Computed values

We ran r2SCAN meta-GGA on a regular O atom (as a self-trapping site) near the interface of amorphous HfO2 on amorphous SiO2 (1.1 Å into the amorphous HfO2 from interface 1, at a site bonded to 2 Hf) (remark: one site in one model; shallow levels aren't counted) and found that its stable charge state across the a-HfO₂ band gap is 0.00 e.